First-principles data

Within DFT (PBEsol), randomly placed Ta vacancies in TaC (Fm-3m) (2.9 per 100 lattice sites, or 6% of the Ta sites) is found to have a DOS at E_F of 0.27 states/(eV atom).